Computed values

- a-In–Ga–Zn–O with cation ratio In:Ga:Zn = 3:2:1, O atom (bonded to 2 In and 2 Ga; 3.82 Å from the defect) at an O vacancy holding two H (charge +2; as one H on metal and a hydroxyl; the missing O was bonded to 2 In and 2 Ga; nearest metals Ga at 1.7 Å, In at 2.3 Å, In at 2.4 Å, Ga at 2.6 Å and In at 3.5 Å): r2SCAN (remark: not checked against measurements; a learned potential made the glass; without the cell's charged background, about 0.2 eV higher per unit of positive charge; with the core hole its sign may differ) initial-state O 1s binding-energy shift (relative to its element's mean in the defect-free film) 0.54 eV, initial-state O 1s binding-energy shift (relative to the same atom without the defect) 0.19 eV
- amorphous Ga-Zn oxide (Ga:Zn = 5:1), O atom (bonded to 2 Ga and 1 Zn; 2.49 Å from the defect) at interstitial H (charge -1; as a hydroxyl; nearest metals Ga at 2.3 Å, Zn at 2.4 Å, Ga at 2.6 Å, Ga at 3.1 Å and Zn at 3.2 Å): r2SCAN (remark: not checked against measurements; a learned potential made the glass; metals trap two of the electrons; without the cell's charged background, about 0.2 eV higher per unit of positive charge; with the core hole its sign may differ) initial-state O 1s binding-energy shift (relative to its element's mean in the defect-free film) 0.05 eV, initial-state O 1s binding-energy shift (relative to the same atom without the defect) -0.20 eV
- a-In–Ga–Zn–O with cation ratio In:Ga:Zn = 2:1:3, O atom (bonded to 1 In and 3 Zn; 3.55 Å from the defect) at an O vacancy (charge +2; the missing O was bonded to 1 In, 1 Ga and 2 Zn; nearest metals Zn at 2.1 Å, Zn at 2.3 Å, In at 2.4 Å, Ga at 2.4 Å and Zn at 3.3 Å): r2SCAN (remark: not checked against measurements; a learned potential made the glass; without the cell's charged background, about 0.2 eV higher per unit of positive charge; with the core hole its sign may differ) initial-state O 1s binding-energy shift (relative to its element's mean in the defect-free film) 0.04 eV, initial-state O 1s binding-energy shift (relative to the same atom without the defect) 0.17 eV
- amorphous indium zinc oxide with an atomic In:Zn ratio of 1:2, O atom (bonded to 1 In and 3 Zn; 2.99 Å from the defect) at an O vacancy (charge 0; the missing O was bonded to 4 Zn; nearest metals Zn at 1.4 Å, Zn at 1.6 Å, Zn at 1.7 Å, Zn at 2.3 Å and Zn at 3.1 Å): r2SCAN (remark: not checked against measurements; a learned potential made the glass; with the core hole its sign may differ) initial-state O 1s binding-energy shift (relative to its element's mean in the defect-free film) 0.13 eV, initial-state O 1s binding-energy shift (relative to the same atom without the defect) 0.08 eV
- InGaZnO4 in the amorphous state, O atom (bonded to 1 Ga and 2 Zn; to 1 In, 1 Ga and 1 Zn without the defect; 3.83 Å from the defect) at an O vacancy with one H 2.3 Å away (charge -1; as H on metal; the missing O was bonded to 1 In and 2 Ga; the metals nearest to the vacant site are Ga at 1.5 Å, Zn at 1.6 Å, Zn at 2.3 Å, Ga at 2.5 Å and Ga at 3.0 Å): r2SCAN (remark: not checked against measurements; a learned potential made the glass; metals trap two of the electrons, and in HSE06 such forms are almost never as stable as charge +1; without the cell's charged background, about 0.2 eV higher per unit of positive charge; with the core hole its sign may differ) initial-state O 1s binding-energy shift (relative to its element's mean in the defect-free film) -0.53 eV, initial-state O 1s binding-energy shift (relative to the same atom without the defect) 0.20 eV
- amorphous gallium zinc oxide with an atomic Ga:Zn ratio of 2:1, O atom (bonded to 2 Ga and 2 Zn; 3.09 Å from the defect) at interstitial H (charge +1; as a hydroxyl; nearest metals Ga at 2.4 Å, Zn at 2.5 Å, Ga at 2.5 Å, Ga at 2.6 Å and Zn at 3.3 Å): r2SCAN (remark: not checked against measurements; a learned potential made the glass; without the cell's charged background, about 0.2 eV higher per unit of positive charge; with the core hole its sign may differ) initial-state O 1s binding-energy shift (relative to its element's mean in the defect-free film) 0.46 eV, initial-state O 1s binding-energy shift (relative to the same atom without the defect) 0.13 eV
- a-In–Ga–Zn–O with cation ratio In:Ga:Zn = 5:1:6, O atom (bonded to 1 In, 1 Ga and 2 Zn; 2.72 Å from the defect) at an O vacancy (charge 0; the missing O was bonded to 1 In, 1 Ga and 2 Zn; nearest metals Ga at 1.4 Å, Zn at 1.6 Å, Zn at 1.7 Å, In at 2.7 Å and Zn at 3.3 Å): r2SCAN (remark: not checked against measurements; a learned potential made the glass; with the core hole its sign may differ) initial-state O 1s binding-energy shift (relative to its element's mean in the defect-free film) 0.57 eV, initial-state O 1s binding-energy shift (relative to the same atom without the defect) -0.01 eV
- a-In–Ga–Zn–O with cation ratio In:Ga:Zn = 2:3:1, O atom (bonded to 1 In and 2 Ga; 2.93 Å from the defect) at interstitial H (charge -1; as H on metal; nearest metals Ga at 1.5 Å, Ga at 2.4 Å, Ga at 2.8 Å, Ga at 3.1 Å and Ga at 3.3 Å): r2SCAN (remark: not checked against measurements; a learned potential made the glass; usually not the lowest form at this charge; includes a lasting rearrangement of the glass; without the cell's charged background, about 0.2 eV higher per unit of positive charge; with the core hole its sign may differ) initial-state O 1s binding-energy shift (relative to its element's mean in the defect-free film) -0.50 eV, initial-state O 1s binding-energy shift (relative to the same atom without the defect) 0.04 eV
- a-In–Ga–Zn–O with cation ratio In:Ga:Zn = 3:1:1, O atom (bonded to 3 In and 1 Ga; 3.73 Å from the defect) at an O vacancy with one H 2.9 Å away (charge -1; as H on metal; the missing O was bonded to 2 In, 1 Ga and 1 Zn; the metals nearest to the vacant site are Ga at 1.4 Å, In at 2.0 Å, In at 2.2 Å, Zn at 2.4 Å and Ga at 3.2 Å): r2SCAN (remark: not checked against measurements; a learned potential made the glass; the structure isn't a minimum in HSE06; it may ionize in a larger cell; metals trap two of the electrons, and in HSE06 such forms are almost never as stable as charge +1; without the cell's charged background, about 0.2 eV higher per unit of positive charge; with the core hole its sign may differ) initial-state O 1s binding-energy shift (relative to its element's mean in the defect-free film) 0.37 eV, initial-state O 1s binding-energy shift (relative to the same atom without the defect) -0.14 eV
- amorphous In-Zn oxide (In:Zn = 5:1), O atom (bonded to 1 In and 3 Zn; 2.80 Å from the defect) at interstitial H (charge -1; as H on metal; nearest metals Zn at 1.8 Å, In at 2.0 Å, In at 3.3 Å, In at 3.3 Å and In at 3.4 Å): r2SCAN (remark: not checked against measurements; a learned potential made the glass; usually not the lowest form at this charge; without the cell's charged background, about 0.2 eV higher per unit of positive charge; with the core hole its sign may differ) initial-state O 1s binding-energy shift (relative to its element's mean in the defect-free film) -0.51 eV, initial-state O 1s binding-energy shift (relative to the same atom without the defect) -0.32 eV
- a-In–Ga–Zn–O with cation ratio In:Ga:Zn = 1:2:1, O atom (bonded to 1 In, 1 Ga and 2 Zn; 2.87 Å from the defect) at interstitial H (charge -1; as a hydroxyl; nearest metals In at 2.5 Å, Zn at 2.6 Å, In at 2.7 Å, In at 2.7 Å and Zn at 2.8 Å): r2SCAN (remark: not checked against measurements; a learned potential made the glass; it may ionize in a larger cell; metals trap two of the electrons, and in HSE06 such forms are almost never as stable as charge +1; includes a lasting rearrangement of the glass; without the cell's charged background, about 0.2 eV higher per unit of positive charge; with the core hole its sign may differ) initial-state O 1s binding-energy shift (relative to its element's mean in the defect-free film) 0.20 eV, initial-state O 1s binding-energy shift (relative to the same atom without the defect) 0.01 eV
- amorphous gallium zinc oxide with an atomic Ga:Zn ratio of 1:1, O atom (bonded to 4 Zn; 3.21 Å from the defect) at interstitial H (charge -1; as a hydroxyl; nearest metals Zn at 2.5 Å, Zn at 2.6 Å, Zn at 3.0 Å, Ga at 3.0 Å and Zn at 3.2 Å): r2SCAN (remark: not checked against measurements; a learned potential made the glass; metals trap two of the electrons; without the cell's charged background, about 0.2 eV higher per unit of positive charge; with the core hole its sign may differ) initial-state O 1s binding-energy shift (relative to its element's mean in the defect-free film) -0.64 eV, initial-state O 1s binding-energy shift (relative to the same atom without the defect) -0.27 eV
- a-In–Ga–Zn–O with cation ratio In:Ga:Zn = 1:3:2, O atom (bonded to 1 In, 2 Ga and 1 Zn; to 2 In and 1 Zn without the defect; 2.91 Å from the defect) at interstitial H (charge -1; as a hydroxyl; nearest metals Ga at 2.4 Å, Zn at 2.5 Å, In at 2.6 Å, Zn at 2.8 Å and Zn at 2.8 Å): r2SCAN (remark: not checked against measurements; a learned potential made the glass; metals trap two of the electrons, and in HSE06 such forms are almost never as stable as charge +1; without the cell's charged background, about 0.2 eV higher per unit of positive charge; with the core hole its sign may differ) initial-state O 1s binding-energy shift (relative to its element's mean in the defect-free film) -0.71 eV, initial-state O 1s binding-energy shift (relative to the same atom without the defect) -0.48 eV
- amorphous In-Ga oxide (In:Ga = 1:1), O atom (neighbours Ga at 1.89 Å (which has 4 O), Ga at 2.15 Å (5 O), In at 2.22 Å (5 O), In at 2.38 Å (4 O); 2.68 Å from the defect) at interstitial H (charge -1; as H on metal; nearest metals Ga at 1.7 Å, In at 1.8 Å, Ga at 2.7 Å, In at 3.1 Å and Ga at 3.3 Å): r2SCAN (remark: not checked against measurements; a learned potential made the glass; usually not the lowest form at this charge; includes a lasting rearrangement of the glass; without the cell's charged background, about 0.2 eV higher per unit of positive charge; with the core hole its sign may differ) initial-state O 1s binding-energy shift (relative to its element's mean in the defect-free film) 0.75 eV, initial-state O 1s binding-energy shift (relative to the same atom without the defect) 0.76 eV
- amorphous indium gallium oxide with an atomic In:Ga ratio of 1:2, O atom (bonded to 4 In; 3.44 Å from the defect) at an O vacancy (charge +2; the missing O was bonded to 2 In and 1 Ga; nearest metals In at 2.2 Å, In at 2.3 Å, Ga at 2.8 Å, Ga at 3.3 Å and Ga at 3.5 Å): r2SCAN (remark: not checked against measurements; a learned potential made the glass; includes a lasting rearrangement of the glass; without the cell's charged background, about 0.2 eV higher per unit of positive charge; with the core hole its sign may differ) initial-state O 1s binding-energy shift (relative to its element's mean in the defect-free film) 0.47 eV, initial-state O 1s binding-energy shift (relative to the same atom without the defect) 0.10 eV
- a-In–Ga–Zn–O with cation ratio In:Ga:Zn = 1:1:4, O atom (bonded to 2 In and 2 Zn; 2.74 Å from the defect) at interstitial H (charge -1; as H on metal; nearest metals In at 1.8 Å, In at 2.1 Å, Zn at 2.2 Å, Zn at 2.4 Å and Zn at 3.2 Å): r2SCAN (remark: not checked against measurements; a learned potential made the glass; usually not the lowest form at this charge; without the cell's charged background, about 0.2 eV higher per unit of positive charge; with the core hole its sign may differ) initial-state O 1s binding-energy shift (relative to its element's mean in the defect-free film) 0.31 eV, initial-state O 1s binding-energy shift (relative to the same atom without the defect) -0.49 eV
- amorphous Ga-Zn oxide (Ga:Zn = 1:5), O atom (bonded to 4 Zn; 3.66 Å from the defect) at interstitial H (charge -1; as a hydroxyl; nearest metals Zn at 2.2 Å, Zn at 2.3 Å, Zn at 2.3 Å, Zn at 2.4 Å and Zn at 2.5 Å): r2SCAN (remark: not checked against measurements; a learned potential made the glass; it may ionize in a larger cell; metals trap two of the electrons, and in HSE06 such forms are almost never as stable as charge +1; without the cell's charged background, about 0.2 eV higher per unit of positive charge; with the core hole its sign may differ) initial-state O 1s binding-energy shift (relative to its element's mean in the defect-free film) 0.29 eV, initial-state O 1s binding-energy shift (relative to the same atom without the defect) -0.01 eV
- amorphous In-Ga-Zn oxide (In:Ga:Zn = 3:1:2), O atom (bonded to 3 In and 1 Ga; 3.86 Å from the defect) at an O vacancy (charge 0; the missing O was bonded to 1 In and 2 Zn; nearest metals Zn at 1.7 Å, Zn at 1.8 Å, In at 1.8 Å, In at 3.2 Å and Ga at 3.5 Å): r2SCAN (remark: not checked against measurements; a learned potential made the glass; with the core hole its sign may differ) initial-state O 1s binding-energy shift (relative to its element's mean in the defect-free film) 0.03 eV, initial-state O 1s binding-energy shift (relative to the same atom without the defect) 0.07 eV
- a-In–Ga–Zn–O with cation ratio In:Ga:Zn = 4:1:1, O atom (bonded to 4 In; 3.55 Å from the defect) at an O vacancy (charge 0; the missing O was bonded to 4 In; nearest metals In at 1.9 Å, In at 2.2 Å, In at 2.3 Å, In at 2.7 Å and In at 3.9 Å): r2SCAN (remark: not checked against measurements; a learned potential made the glass; with the core hole its sign may differ) initial-state O 1s binding-energy shift (relative to its element's mean in the defect-free film) 0.16 eV, initial-state O 1s binding-energy shift (relative to the same atom without the defect) -0.06 eV
- a-In–Ga–Zn–O with cation ratio In:Ga:Zn = 5:1:3, O atom (bonded to 2 In, 1 Ga and 1 Zn; to 2 In and 2 Zn without the defect; 2.61 Å from the defect) at an O vacancy holding one H (charge -1; as H on metal; the missing O was bonded to 2 In and 2 Zn; nearest metals In at 1.6 Å, In at 2.0 Å, Zn at 2.1 Å, Zn at 3.2 Å and Zn at 3.5 Å): r2SCAN (remark: not checked against measurements; a learned potential made the glass; metals trap two of the electrons, and in HSE06 such forms are almost never as stable as charge +1; without the cell's charged background, about 0.2 eV higher per unit of positive charge; with the core hole its sign may differ) initial-state O 1s binding-energy shift (relative to its element's mean in the defect-free film) 0.18 eV, initial-state O 1s binding-energy shift (relative to the same atom without the defect) 0.26 eV
- amorphous gallium zinc oxide with an atomic Ga:Zn ratio of 1:2, O atom (neighbours Zn at 1.90 Å (which has 4 O), Zn at 1.96 Å (4 O), Zn at 2.03 Å (3 O), Zn at 2.20 Å (4 O); 2.67 Å from the defect) at an O vacancy with one H 2.8 Å away (charge -1; as H on metal; the missing O was bonded to 3 Ga; the metals nearest to the vacant site are Ga at 1.5 Å, Ga at 1.6 Å, Ga at 2.5 Å, Zn at 3.3 Å and Zn at 3.7 Å): r2SCAN (remark: not checked against measurements; a learned potential made the glass; metals trap two of the electrons, and in HSE06 such forms are almost never as stable as charge +1; without the cell's charged background, about 0.2 eV higher per unit of positive charge; with the core hole its sign may differ) initial-state O 1s binding-energy shift (relative to its element's mean in the defect-free film) -0.23 eV, initial-state O 1s binding-energy shift (relative to the same atom without the defect) -1.05 eV
- amorphous In-Ga-Zn oxide (In:Ga:Zn = 1:3:6), O atom (bonded to 1 Ga and 3 Zn; 2.91 Å from the defect) at interstitial H (charge -1; as H on metal; nearest metals Zn at 1.6 Å, Zn at 1.7 Å, Zn at 2.9 Å, Zn at 3.1 Å and Zn at 3.2 Å): r2SCAN (remark: not checked against measurements; a learned potential made the glass; usually not the lowest form at this charge; includes a lasting rearrangement of the glass; without the cell's charged background, about 0.2 eV higher per unit of positive charge; with the core hole its sign may differ) initial-state O 1s binding-energy shift (relative to its element's mean in the defect-free film) 0.77 eV, initial-state O 1s binding-energy shift (relative to the same atom without the defect) 0.09 eV
- a-In–Ga–Zn–O with cation ratio In:Ga:Zn = 1:1:2, O atom (bonded to 1 In, 1 Ga and 1 Zn; 2.74 Å from the defect) at an O vacancy holding two H (charge 0; as two H on metals; the missing O was bonded to 1 Ga and 2 Zn; nearest metals Ga at 1.9 Å, Zn at 1.9 Å, Zn at 2.1 Å, Zn at 3.1 Å and Ga at 3.3 Å): r2SCAN (remark: not checked against measurements; a learned potential made the glass; with the core hole its sign may differ) initial-state O 1s binding-energy shift (relative to its element's mean in the defect-free film) 0.14 eV, initial-state O 1s binding-energy shift (relative to the same atom without the defect) -0.08 eV
- amorphous indium gallium oxide with an atomic In:Ga ratio of 1:5, O atom (neighbours Ga at 1.81 Å (which has 4 O), In at 2.18 Å (6 O), In at 2.32 Å (5 O); 3.13 Å from the defect) at an O vacancy holding one H (charge -1; as H on metal; the missing O was bonded to 1 In and 2 Ga; nearest metals Ga at 1.7 Å, In at 1.9 Å, Ga at 2.1 Å, Ga at 3.1 Å and Ga at 3.6 Å): r2SCAN (remark: not checked against measurements; a learned potential made the glass; metals trap two of the electrons, and in HSE06 such forms are almost never as stable as charge +1; without the cell's charged background, about 0.2 eV higher per unit of positive charge; with the core hole its sign may differ) initial-state O 1s binding-energy shift (relative to its element's mean in the defect-free film) -0.64 eV, initial-state O 1s binding-energy shift (relative to the same atom without the defect) -1.12 eV
- Ga2O3 in the amorphous state, O atom (bonded to 3 Ga; 2.89 Å from the defect) (the higher in shift of 2 such) at interstitial H (charge -1; as a hydroxyl; nearest metals Ga at 2.5 Å, Ga at 2.6 Å, Ga at 2.9 Å, Ga at 3.2 Å and Ga at 3.2 Å): r2SCAN (remark: not checked against measurements; a learned potential made the glass; it may ionize in a larger cell; metals trap two of the electrons; without the cell's charged background, about 0.2 eV higher per unit of positive charge; with the core hole its sign may differ) initial-state O 1s binding-energy shift (relative to its element's mean in the defect-free film) -0.25 eV, initial-state O 1s binding-energy shift (relative to the same atom without the defect) -0.07 eV
- In2O3 in the amorphous state, O atom (bonded to 3 In; 3.45 Å from the defect) at an O vacancy holding two H (charge +2; as one H on metal and a hydroxyl; the missing O was bonded to 3 In; nearest metals In at 2.2 Å, In at 2.3 Å, In at 2.4 Å, In at 3.2 Å and In at 3.2 Å): r2SCAN (remark: not checked against measurements; a learned potential made the glass; without the cell's charged background, about 0.2 eV higher per unit of positive charge; with the core hole its sign may differ) initial-state O 1s binding-energy shift (relative to its element's mean in the defect-free film) 0.08 eV, initial-state O 1s binding-energy shift (relative to the same atom without the defect) 0.28 eV
- amorphous In-Ga oxide (In:Ga = 3:1), O atom (bonded to 3 In; to 4 In without the defect; 2.67 Å from the defect) at interstitial H (charge -1; as a hydroxyl; nearest metals In at 2.3 Å, In at 2.4 Å, In at 2.7 Å, In at 2.9 Å and In at 2.9 Å): r2SCAN (remark: not checked against measurements; a learned potential made the glass; metals trap two of the electrons, and in HSE06 such forms are almost never as stable as charge +1; without the cell's charged background, about 0.2 eV higher per unit of positive charge; with the core hole its sign may differ) initial-state O 1s binding-energy shift (relative to its element's mean in the defect-free film) -0.36 eV, initial-state O 1s binding-energy shift (relative to the same atom without the defect) -0.37 eV
- amorphous indium zinc oxide with an atomic In:Zn ratio of 1:5, O atom (bonded to 1 In and 3 Zn; 3.67 Å from the defect) at an O vacancy (charge +2; the missing O was bonded to 4 Zn; nearest metals Zn at 1.9 Å, Zn at 1.9 Å, Zn at 2.1 Å, Zn at 2.3 Å and Zn at 3.4 Å): r2SCAN (remark: not checked against measurements; a learned potential made the glass; includes a lasting rearrangement of the glass; without the cell's charged background, about 0.2 eV higher per unit of positive charge; with the core hole its sign may differ) initial-state O 1s binding-energy shift (relative to its element's mean in the defect-free film) 0.14 eV, initial-state O 1s binding-energy shift (relative to the same atom without the defect) 0.39 eV
- a-In–Ga–Zn–O with cation ratio In:Ga:Zn = 10:1:1, O atom (neighbours In at 2.15 Å (which has 5 O), In at 2.15 Å (5 O), In at 2.16 Å (5 O), In at 2.26 Å (6 O)), defect-free, quenched sample 5: r2SCAN (remark: not checked against measurements; a learned potential made the glass) initial-state O 1s binding-energy shift (relative to its element's mean in the defect-free film) 0.27 eV
- amorphous In-Zn oxide (In:Zn = 2:1), O atom (bonded to 3 In; 3.86 Å from the defect) at an O vacancy holding two H (charge +2; as one H on metal and a hydroxyl; the missing O was bonded to 2 In and 2 Zn; nearest metals Zn at 2.2 Å, In at 2.2 Å, Zn at 2.3 Å, In at 2.6 Å and In at 2.9 Å): r2SCAN (remark: not checked against measurements; a learned potential made the glass; includes a lasting rearrangement of the glass; without the cell's charged background, about 0.2 eV higher per unit of positive charge; with the core hole its sign may differ) initial-state O 1s binding-energy shift (relative to its element's mean in the defect-free film) -0.12 eV, initial-state O 1s binding-energy shift (relative to the same atom without the defect) 0.09 eV
- amorphous indium zinc oxide with an atomic In:Zn ratio of 1:3, O atom (bonded to 2 In and 2 Zn; 2.92 Å from the defect) at an O vacancy with one H 3.2 Å away (charge -1; as H on metal; the missing O was bonded to 4 Zn; the metals nearest to the vacant site are Zn at 1.5 Å, Zn at 1.6 Å, Zn at 2.0 Å, Zn at 2.7 Å and Zn at 3.2 Å): r2SCAN (remark: not checked against measurements; a learned potential made the glass; it may ionize in a larger cell; metals trap two of the electrons, and in HSE06 such forms are almost never as stable as charge +1; without the cell's charged background, about 0.2 eV higher per unit of positive charge; with the core hole its sign may differ) initial-state O 1s binding-energy shift (relative to its element's mean in the defect-free film) -0.07 eV, initial-state O 1s binding-energy shift (relative to the same atom without the defect) -0.23 eV
- a-In–Ga–Zn–O with cation ratio In:Ga:Zn = 2:1:1, O atom (bonded to 3 In and 1 Ga; 3.47 Å from the defect) at an O vacancy with one H 2.6 Å away (charge -1; as H on metal; the missing O was bonded to 3 In; the metals nearest to the vacant site are In at 1.7 Å, In at 1.8 Å, In at 2.3 Å, In at 3.1 Å and Ga at 3.4 Å): r2SCAN (remark: not checked against measurements; a learned potential made the glass; it may ionize in a larger cell; metals trap two of the electrons, and in HSE06 such forms are almost never as stable as charge +1; without the cell's charged background, about 0.2 eV higher per unit of positive charge; with the core hole its sign may differ) initial-state O 1s binding-energy shift (relative to its element's mean in the defect-free film) -0.12 eV, initial-state O 1s binding-energy shift (relative to the same atom without the defect) -0.32 eV